Calculated properties

r2SCAN+rVV10 run on Ba2PoF2 (space group I4/mmm) finished: volume per atom = 27.3 A^3/atom
r2SCAN+rVV10 run on AuIn2Te4 (space group P3m1) finished: volume per atom = 32.8 A^3/atom